Simulation summary

Calculations on a freestanding sheet of Mo2SSe6TeW2 with r²SCAN (remark: doubtful: it includes the strain energy of another functional's geometry) yield a mixing energy relative to isostructural WMoSe3Te and WMoSe3S sheets of -2.829 meV/atom.